DFT results

1. α-cristobalite SiO₂(101) slab with 4.9 single Si–OH groups per square nanometer of surface, reaction O-Y(MeCp)2* + H2O → O-Y(MeCp)(OH)* + MeCpH (co-reactant's ligand exchange; following O-H* + Y(MeCp)3 → O-Y(MeCp)2* + MeCpH; the grafted Y is bonded to one O and one OH of the surface), 1.63 nm² cell: r2SCAN+rVV10 (remark: this method missed its lab check on barriers; the path ends above the lowest product, and the step's own rise may be far lower) maximum rise in energy from any state to a later one on the full reaction and desorption profile 1.83 eV
2. inward diffusion of N at the Cu(110) surface, 1.8 N atoms/nm², from its most stable site up to 2.15 Å deep to that 2.15 to 4.3 Å deep: rev-vdW-DF2 (remark: this method missed its lab check; a host atom moved far off its site; a whole plane shifted sideways, so it may depend on the slab's size) overall activation energy (no ZPE) 1.08 eV, ZPE correction to the activation energy -0.01 eV, kinetic prefactor (300 °C) 5.8e+12 s⁻¹